First-principles data

- Si(100)-(2×1), with one H on each dimer atom, reaction Si-H* + Ir(acac)3 → Si-Ir(acac)2* + Hacac (ligand exchange on a hydrogen-ended surface), 1.18 nm² cell: HSE06-D3(BJ)//r2SCAN+rVV10 with a ωB97M-V cluster correction (remark: not checked against measurements; a structure isn't fully relaxed) binding energy before reaction (negative if bound) -0.81 eV, energy of the separated products relative to the separated reactants 0.59 eV, reaction energy ΔE, separated reactants → adsorbed products (before desorption) -0.41 eV
- clean (111) surface of platinum, reaction Mo(MeCp)(CO)2(NO) → Mo(MeCp)(CO)(NO)* + CO* (Mo(MeCp)(CO)2(NO) = dicarbonyl(methylcyclopentadienyl)(nitrosyl)molybdenum), 1.07 nm² cell, gas at 10 Pa: transition-state theory on r2SCAN+rVV10 (remark: this method missed its lab check on sticking probabilities; a lower path may exist; its electronic state is in doubt; with estimated vibrations) Arrhenius activation energy of the reaction from the adsorbed state at 250 °C 0.18 eV, log₁₀ of the Arrhenius prefactor for the surface reaction starting from the adsorbed state, in s⁻¹, at 250 °C 13.0, log10 of the forward rate constant from the adsorbed state (s⁻¹) at 250 °C 11.2, log10(k_−1/s⁻¹) for the reverse step at 250 °C 0.5, log10 of the reactive uptake coefficient at 250 °C 0.0
- TS of the silylation GeH$_4$(g) + SiH$_4$(g) → GeH$_3$SiH$_3$(g) + H$_2$(g), singlet path: ωB97X-D3(BJ) breaking Ge–H bond length 1.89 Å, Mayer bond index of the breaking Ge···H bond 0.27, breaking H–Si bond length 1.70 Å, Mayer bond index of the breaking H···Si bond 0.46, incipient Ge–Si bond distance 2.68 Å, MBO of the forming Ge–Si bond 0.52
- ordered Sc$_{0.125}$Al$_{0.875}$N (Cm), Zr-on-Sc substitution, an ordered alloy: DD-RSH-CAM (remark: less sure for a partly filled d or f shell; a lower state may be missing; a charge may not be stable; this method missed its lab check) (0/-1) defect level above the top of the valence band 6.00 eV, (0/-1) defect level below the bottom of the conduction band 0.01 eV
- gas-phase dissociative ionization e⁻ + RhCp(C2Me2)(CO) → RhCp(CO)⁺ + MeC≡CMe + 2 e⁻, C2Me2: 2-butyne: B2GP-PLYP-D3(BJ)//ωB97X-D3(BJ) (remark: not checked against measurements) thermochemical threshold E$_{th}$(0 K) 8.96 eV
- AuAl (P2$_1$/m), stoichiometric crystal, cell with β = 92°: PBEsol + transition-state theory with r2SCAN vibrations (remark: the same calculation in r2SCAN missed its lab check on diffusion in compounds; a lower path may exist) Arrhenius activation energy at 300 °C of the net-transport (not tracer) diffusivity of Al (across (001)) 1.87 eV, log10 of the net-transport (not tracer) diffusivity of Al in cm²/s at 100 °C (across (001)) -26.0, log10 of the net-transport (not tracer) diffusivity of Al in cm²/s at 300 °C (across (001)) -17.2, log10 of the net-transport (not tracer) diffusivity of Al in cm²/s at 400 °C (across (001)) -14.7
- gaseous Zr(NMe2)4(NH2Me): PBE0-D3(BJ) min. d(Zr-N) (central atom–ligand) 2.062 Å, d$_{max}$(Zr-N), center to ligand 2.534 Å, q(Zr) of the central atom, IAO 1.39 e, Bader partial charge on the Zr centre 2.43 e
- amorphous In-Ga oxide (In:Ga = 1:1), O atom (bonded to 1 In and 2 Ga; 3.88 Å from the defect) at interstitial H (charge +1; as a hydroxyl; nearest metals Ga at 2.4 Å, In at 2.7 Å, Ga at 3.0 Å, Ga at 3.0 Å and In at 3.1 Å): LAK on r2SCAN geometries (remark: such values missed their lab check; a learned potential made the glass) ¹⁷O NMR quadrupolar coupling parameter C_Q 4.77 MHz
- amorphous InGaZnO4 (cooled at 270 K/ps), O atom (neighbours Zn at 1.87 Å (which has 3 O), Ga at 1.94 Å (5 O), In at 2.18 Å (6 O), Ga at 2.20 Å (5 O); 2.79 Å from the defect) at an O vacancy (charge +2; the missing O was bonded to 1 Ga and 2 Zn; nearest metals Zn at 2.2 Å, Zn at 2.4 Å, Ga at 2.5 Å, Ga at 2.7 Å and Ga at 2.7 Å): r²SCAN (remark: such values missed their lab check; a learned potential made the glass; includes a lasting rearrangement of the glass) ¹⁷O NMR quadrupolar coupling parameter C_Q 0.88 MHz, asymmetry parameter of the nuclear quadrupole interaction 0.68
- one Zr atom on free-standing graphene with a divacancy whose 4 rim atoms are replaced by O: RPBE on r2SCAN+rVV10 geometries (remark: the same calculation in r2SCAN+rVV10 missed its lab check; a lower state that displaces an atom of the sheet isn't counted) E$_{sheet}$ + E$_{free}$ atom − E$_{sheet}$+atom at the most stable site 4.92 eV, energy of the lowest-energy site referenced to the adatom on the pristine sheet -3.53 eV
- amorphous In-Ga-Zn oxide (In:Ga:Zn = 10:1:1), O atom (bonded to 3 In at 2.06 to 2.11 Å) (the higher in coupling of 2 such), defect-free, quenched sample 1: LAK on r2SCAN geometries (remark: such values missed their lab check; a learned potential made the glass) ¹⁷O NMR quadrupolar coupling parameter C_Q 5.56 MHz
- amorphous MoO3 with 4.1 OH per nm² (a model of molybdenum's native oxide), tetrakis(tert-butoxo)hafnium adsorbed, 1.46 nm² cell: transition-state theory on ωB97M-V//r2SCAN+rVV10 (remark: not checked against measurements; one patch of a glass that a learned potential made) activation energy for molecular desorption from the Arrhenius equation at 250 °C 1.25 eV, log10[k$_{des}$,mol (s⁻¹)] at 150 °C 8.1, log10[k$_{des}$,mol (s⁻¹)] at 250 °C 11.0, log10[k$_{des}$,mol (s⁻¹)] at 350 °C 12.9
- SiH$_2$Cl$_2$* dissociation to SiH$_2$Cl* + Cl* at the (111) surface of molybdenum: harmonic transition-state theory on rev-vdW-DF2 (remark: this method missed its lab check on barriers; it probably has a faster way to split) log10 of the forward rate constant in s⁻¹ at 200 °C 12.1, log10 of the forward rate constant in s⁻¹ at 300 °C 12.2, log10 of the forward rate constant in s⁻¹ at 400 °C 12.3, log10 of the reverse rate coefficient in s⁻¹ per surface site at 300 °C, for unit coverages of the reacting species -6.9, log10 of the reaction probability per gas-surface collision at 300 °C 0.0
- amorphous indium gallium zinc oxide with an atomic ratio of In:Ga:Zn = 3:2:1, In atom (neighbours O at 2.06, 2.10, 2.12, 2.18, 2.28 and 2.43 Å; nearest metal Ga at 3.15 Å; 4.6 Å from the defect) at an O vacancy (charge +1; the missing O was bonded to 1 In and 2 Ga; nearest metals In at 2.1 Å, Ga at 2.2 Å, Ga at 2.4 Å, Ga at 3.2 Å and In at 3.8 Å): HSE06 on r2SCAN geometries (remark: not checked against measurements; a learned potential made the glass; this method's Ga and In couplings were 30 to 70% too small in two measured radicals; the isotropic part lacks core polarization; this form is never the stable one in HSE06) isotropic hyperfine interaction with the indium-115 nucleus 52.2 MHz, ¹¹⁵In HFCC (smallest-magnitude principal component) 50.2 MHz, ¹¹⁵In hyperfine interaction along the principal axis of second-strongest coupling 50.5 MHz, ¹¹⁵In A-tensor principal value (largest by absolute value) 55.9 MHz
- gas-phase dissociation InEt(hmds)⁻ → In(hmds) + C2H5⁻, hmds: bis(trimethylsilyl)amido: ωB97M-V//ωB97X-D3(BJ) (remark: not checked against measurements) fragmentation energy at 0 K 2.70 eV
- CuAl2 (I4/mcm), randomly placed interstitial H atoms, 6.2 per 100 lattice sites: PBEsol ρ 4.41 g cm⁻³, ΔV/V$_0$ vs. the defect-free crystal with equal site count (uncertainty ≥ 0.5 percentage points) 2.0 %
- aqueous equilibrium [MnF5]²⁻ + F⁻ ⇌ [MnF6]³⁻: PBE0-D3(BJ)/SMD//B3LYP-D4 with no outer waters (remark: the same calculation in ωB97M-V/SMD missed its lab check; the method's mean absolute error on like measurements is 8.8 log units) log₁₀ K$_{bind}$ (25 °C) -0.8
- extra O atom at an interstitial site near the amorphous HfO$_2$/amorphous In$_3$GaZn$_2$O$_8$ interface, 0.4 Å into the amorphous In3GaZn2O8 from interface 1, bonded to 1 Hf + 1 O + 2 Zn at charge 0, bonded to 2 In + 2 Zn at charge -2: HSE06 (remark: one site in one model; a metastable level; not converged with the cell's size; this method missed its lab check; includes rebonding) Franck–Condon (vertical) transition level from charge -1 to -2, above E$_v$ of a-In$_3$GaZn$_2$O$_8$ 2.72 eV, Franck-Condon relaxation energy in charge state -2 after the vertical transition from -1 1.71 eV, Franck–Condon (vertical) transition level from charge -2 to -1, above E$_v$ of a-In$_3$GaZn$_2$O$_8$ -0.11 eV, Franck-Condon relaxation energy in charge state -1 after the vertical transition from -2 1.12 eV, ΔQ (-1/-2) 8.4 amu^½ Å
- an adlayer of atomic H on Co(0001), 0.85 nm² cell: rev-vdW-DF2 (remark: not checked against measurements) average formation energy per adsorbate at a coverage of 16.5 nm⁻², relative to gas-phase H$_2$ -0.48 eV, average formation energy per adsorbate at a coverage of 18.8 nm⁻², relative to gas-phase H$_2$ -0.47 eV, average formation energy per adsorbate at a coverage of 21.2 nm⁻², relative to gas-phase H$_2$ -0.39 eV, average formation energy per adsorbate at a coverage of 23.5 nm⁻², relative to gas-phase H$_2$ -0.33 eV
- amorphous indium gallium zinc oxide with an atomic ratio of In:Ga:Zn = 2:2:1, Ga atom (bonded to 4 O; 3.16 Å from the defect) at interstitial H (charge +1; as a hydroxyl; nearest metals Ga at 2.3 Å, Zn at 2.6 Å, Ga at 2.9 Å, In at 3.1 Å and Ga at 3.2 Å): r²SCAN (remark: not checked against measurements; a learned potential made the glass; includes a lasting rearrangement of the glass; without the cell's charged background, about 0.2 eV higher per unit of positive charge; with the core hole its sign may differ) Ga 1s binding energy shift in the initial-state approximation, relative to the Ga mean in the pristine film 0.41 eV, change in the atom's initial-state Ga 1s binding energy on introducing the defect -0.05 eV
- dissociation step *CCHCHCC → *CCHCHC + *C on the (0001) facet of Ru: optB88-vdW//rev-vdW-DF2 (remark: the same calculation in rev-vdW-DF2 missed its lab check) E$_a$ from the adsorbed reactant 1.15 eV
- amorphous indium gallium zinc oxide with an atomic ratio of In:Ga:Zn = 2:1:3, O atom (bonded to 1 Ga and 2 Zn; 2.84 Å from the defect) at an O vacancy (charge +2; the missing O was bonded to 1 In, 1 Ga and 2 Zn; nearest metals Zn at 2.1 Å, Zn at 2.2 Å, In at 2.4 Å, Ga at 2.5 Å and In at 3.0 Å): HSE06 on r2SCAN geometries (remark: such values missed their lab check; a learned potential made the glass) ¹⁷O NMR quadrupolar coupling parameter C_Q -3.03 MHz
- clean NiSi(010) (Pnma setting, b the shortest axis), C atom (bonded to H and 2 C, and to Ni of the surface; one of 2 alike) of intact adsorbed benzene, coverage 0.89 per nm²: PBEsol ΔSCF on r2SCAN+rVV10 geometries (remark: its lab check passed, but had no case like this; the thin slab distorts; the surface is metastable, as it has a lower form) carbon 1s electron binding energy below the Fermi level after calibration against a single experimental peak 284.55 eV
- decomposition of surface-bound Co(PF$_3$) to Co* and PF$_3$* on Al/Co-terminated CoAl (110): r2SCAN+rVV10//rev-vdW-DF2 (remark: this method puts whole depositions too far uphill; the energy of spin polarization is rev-vdW-DF2's; the program warned about an electronic state; the slab's lower magnetic state isn't used) energy of reaction with all species adsorbed separately -0.65 eV